Simulation summary

[r²SCAN] La5InN4 (space group P6_3/mmc), (21-30) face: surface energy = 0.86 J/m2
[r2SCANh] In3AsTe3 (space group Cm): formation energy = -0.46 eV/atom
[r²SCAN] Sr5In (space group Cmcm): shear modulus = 10 GPa, Young's modulus = 24 GPa
[HSE] AgBi2NbTe2O10 (space group P-1): calculated least direct gap = 3.81 eV, calculated band gap with spin-orbit coupling = 3.30 eV, density = 6.96 g/cm³, energy above competing phases = 70 meV/atom
[r2SCAN+rVV10] SrLuGa3S7 (space group P31c), (10-10) face: surface energy = 0.63 J/m2
[r²SCAN] TiTaC (space group R-3m): shear modulus = 74 GPa, Young's modulus = 197 GPa
[r²SCAN] thortveitite-type Y2Si2O7 (remark: no self-trapped carrier was found): electron self-trapping energy = 0.00 eV
[r²SCAN] orthorhombic perovskite CaVO3: largest atomic moment = 0.82 μB, magnetisation = 0.22 T, size of the spin polarisation at Fermi level = 100 %, lead of parallel spins over the best other order = 5 meV per magnetic atom